crystal & symmetry & system & theory & remark & E_surf [J m-2] \\
\hline
(100)-oriented Ti₄MoC₄ surface & I4/m & d_slab = 10.1 Å & r²SCAN+SOC & doubtful: it includes the strain energy of another functional's geometry & 2.6 \\